First-principles data

| formula | case | functional | remark | initial-state contribution to the O 1s binding energy shift from the average over O atoms in the defect-free film [eV] | O 1s binding energy shift without final-state effects, relative to the same atom in the absence of the defect [eV] |
|---|---|---|---|---|---|
| InGaZnO₄ in a low-density amorphous state at 5.53 g/cm³ | O atom (bonded to 1 In, 1 Ga and 1 Zn; 3.57 Å from the defect) at an O vacancy holding two H (charge 0; as two H on metals; the missing O was bonded to 2 In and 2 Zn; nearest metals In at 2.0 Å, Zn at 2.2 Å, In at 2.3 Å, Zn at 2.5 Å and Zn at 3.5 Å) | r2SCAN meta-GGA | not checked against measurements; a learned potential made the glass; with the core hole its sign may differ | -0.43 | -0.03 |
| amorphous In-Ga-Zn-O (In:Ga:Zn = 4:1:1) | O atom (bonded to 3 In and 1 Zn; 2.60 Å from the defect) at an O vacancy holding one H (charge -1; as H on metal; the missing O was bonded to 2 In, 1 Ga and 1 Zn; nearest metals Zn at 1.8 Å, In at 1.8 Å, Zn at 2.5 Å, In at 2.7 Å and In at 3.5 Å) | r2SCAN meta-GGA | not checked against measurements; a learned potential made the glass; it may ionize in a larger cell; metals trap two of the electrons, and in HSE06 such forms are almost never as stable as charge +1; without the cell's charged background, about 0.2 eV higher per unit of positive charge; with the core hole its sign may differ | 0.06 | 0.18 |
| amorphous indium-zinc oxide (2:1 In:Zn) | O atom (bonded to 3 In; 3.34 Å from the defect) at interstitial H (charge -1; as a hydroxyl; nearest metals In at 2.6 Å, Zn at 2.7 Å, In at 2.7 Å, In at 2.7 Å and Zn at 2.8 Å) | r2SCAN meta-GGA | not checked against measurements; a learned potential made the glass; it may ionize in a larger cell; metals trap two of the electrons, and in HSE06 such forms are almost never as stable as charge +1; without the cell's charged background, about 0.2 eV higher per unit of positive charge; with the core hole its sign may differ | -0.35 | -0.16 |
| amorphous In-Ga-Zn-O (In:Ga:Zn = 1:1:4) | O atom (bonded to 1 In and 3 Zn; 2.70 Å from the defect) at interstitial H (charge -1; as a hydroxyl; nearest metals Zn at 2.5 Å, In at 2.5 Å, Zn at 2.6 Å, Zn at 2.6 Å and In at 2.7 Å) | r2SCAN meta-GGA | not checked against measurements; a learned potential made the glass; it may ionize in a larger cell; metals trap two of the electrons, and in HSE06 such forms are almost never as stable as charge +1; includes a lasting rearrangement of the glass; without the cell's charged background, about 0.2 eV higher per unit of positive charge; with the core hole its sign may differ | 0.01 | 0.06 |
| amorphous In-Ga-Zn-O (In:Ga:Zn = 1:3:2) | O atom (bonded to 2 Ga and 1 Zn; 3.05 Å from the defect) at an O vacancy (charge +2; the missing O was bonded to 1 In and 2 Ga; nearest metals Ga at 2.3 Å, In at 2.3 Å, Ga at 2.8 Å, Ga at 3.2 Å and Ga at 3.2 Å) | r2SCAN meta-GGA | not checked against measurements; a learned potential made the glass; without the cell's charged background, about 0.2 eV higher per unit of positive charge; with the core hole its sign may differ | 0.14 | -0.17 |
| amorphous In-Ga-Zn-O (In:Ga:Zn = 1:1:2) | O atom (bonded to 1 In, 1 Ga and 1 Zn; 3.74 Å from the defect) at interstitial H (charge -1; as a hydroxyl; nearest metals Ga at 2.3 Å, Zn at 2.4 Å, Zn at 2.5 Å, Ga at 2.6 Å and In at 2.8 Å) | r2SCAN meta-GGA | not checked against measurements; a learned potential made the glass; metals trap two of the electrons, and in HSE06 such forms are almost never as stable as charge +1; includes a lasting rearrangement of the glass; without the cell's charged background, about 0.2 eV higher per unit of positive charge; with the core hole its sign may differ | 0.21 | 0.10 |
| amorphous indium-zinc oxide (1:1 In:Zn) | O atom (bonded to 1 In and 3 Zn; 2.67 Å from the defect) at interstitial H (charge -1; as H on metal; nearest metals Zn at 1.7 Å, In at 1.8 Å, Zn at 2.7 Å, Zn at 2.8 Å and Zn at 2.8 Å) | r2SCAN meta-GGA | not checked against measurements; a learned potential made the glass; usually not the lowest form at this charge; without the cell's charged background, about 0.2 eV higher per unit of positive charge; with the core hole its sign may differ | -0.05 | -0.17 |
| amorphous In-Ga oxide (In:Ga = 3:1) | O atom (bonded to 4 In; 3.37 Å from the defect) at interstitial H (charge -1; as a hydroxyl; nearest metals Ga at 2.5 Å, Ga at 2.5 Å, In at 2.5 Å, In at 2.6 Å and In at 2.7 Å) | r2SCAN meta-GGA | not checked against measurements; a learned potential made the glass; metals trap two of the electrons, and in HSE06 such forms are almost never as stable as charge +1; without the cell's charged background, about 0.2 eV higher per unit of positive charge; with the core hole its sign may differ | 0.36 | -0.17 |